Simulation summary

[HSE12s] Te₂As₂S [R-3m], 2D form, 1L: calculated VBM–CBM gap = 1.37 eV
[LDA] Zr₆MnInBi [P-6] (remark: doubtful: it includes the strain energy of another functional's geometry): ΔHf = -0.30 eV/atom
[AM05] Au4Cu3In [C2/m], neutral Cu vacancy (next to 8 Au and 4 Cu), 32-atom cell, from the pure elements (remark: doubtful: it includes the strain energy of another functional's geometry): formation enthalpy = 0.91 eV
[HSE06] Ca₂Ir₂GaSi [P4mm], neutral O in an interstitial position, relative to the pure elements, supercell of 24 atoms (remark: doubtful: it includes the strain energy of another functional's geometry): formation enthalpy = -4.62 eV
[r²SCAN+SOC] LiPdH [P4/mmm], (110) surface, 3.9 Å thick layer: work function φ = 4.39 eV
[optB88-vdW] La2AgCu, (110) film, about 8 Å thick, with Li for the outermost Ag: work function φ = 2.50 eV
[r²SCAN+D3(BJ)] Sb₃AsTe₃ [C2/m], neutral Sb-site vacancy (site 1 of 3), supercell of 42 atoms: average DOS within approximately ±0.4 eV of the Fermi level = 0.217 states/eV per atom
[HSE06+D3(BJ)] GaAlTeSe [P3m1], neutral Te on the Se site (site 1 of 4), relative to the pure elements, supercell of 48 atoms: formation enthalpy = 0.44 eV
[rMS-RPBEl] Cu₄Sn [P4/nbm] (remark: doubtful: it includes the strain energy of another functional's geometry): ΔHf = 0.11 eV/atom
[LDA] CaNbRh2 [P4/mmm], (110) surface, 11.1 Å film: calculated VBM–CBM gap = 0.00 eV
[r²SCAN] Sr₂Pd₄Ge₃Si [P-4m2], Pt substitutional on Pd (site 3 of 3), 1 of 16 replaced: substitution energy E_sub = -0.57 eV
[LDA] In₆P₂As₃Sb [P1], Si substitutional on P (site 1 of 2), 1 of 4 replaced: substitution energy E_sub = 1.27 eV
[MACE-MPA-0 (machine-learned potential)] rock-salt MgSe: atomic volume = 20.8 Å^3/atom
[r²SCAN] AgCu₅Zn₄ [P4/mmm], (101) surface, 8.6 Å thick layer: mean nearest-neighbour distance = 2.502 Å, distance between the top and bottom atomic planes of the slab = 7.629 Å, shortest interatomic contact = 2.424 Å
[HSE06] SrY2Te4 [P2/m], neutral H interstitial, 28-atom cell, from the pure elements (remark: doubtful: it includes the strain energy of another functional's geometry): formation enthalpy = 1.91 eV
[PBEsol] K₂MgH₃F [Immm]: ΔHf = -0.99 eV/atom